We ran TASK on cubic cadmium(II) selenide [F-43m, #216] (uniaxially strained by -2.4% along [111]) and found that its computed band gap is 1.86 eV. In experiments on unstrained CdSe (sphalerite, F-43m), the band gap is 1.7 eV (300 K, direct).